Simulation summary

r2SCAN+U predicts that monoclinic BaCaWF7 (space group P21/c, no. 14) has a per-atom electron population of the occupied Ba(5p) states of 6.0, an occupied Ba 5p band center relative to the valence band maximum of -11.72 eV, a per-atom electron population of the occupied W(5d) states of 3.8, an occupied W 5d band center relative to the valence band maximum of -2.46 eV, a per-atom electron population of the occupied F(2p) states of 5.7 and an occupied F 2p band center relative to the valence band maximum of -4.83 eV.
r²SCAN predicts that Ba2ErNbO6 (space group Fm-3m) has a per-atom electron population of the occupied O(2p) states of 5.1 and an occupied O 2p band center relative to the valence band maximum of -1.68 eV.
r²SCAN predicts that monoclinic Ba2Nb6O15(TeO3)2 (space group C2/m, no. 12) has an electric field gradient Vzz at Ba of 10.2 ×10²¹ V/m², an asymmetry parameter of the electric field gradient at Ba of 0.04, a Ba quadrupolar coupling constant CQ (absolute value) of 58.2 MHz, a position of the highest-frequency peak in the barium NQR spectrum of 29.1 MHz, an electric field gradient Vzz at Te of -47.9 ×10²¹ V/m² and an asymmetry parameter of the electric field gradient at Te of 0.04.
r2SCAN+rVV10 gives triclinic C20H14O10Zn (space group P-1, no. 2) an energy above hull (E_hull) of 190 meV atom⁻¹, a cohesion energy of 5.31 eV per atom and a crystallographic density Dx of 1.93 g/cm³.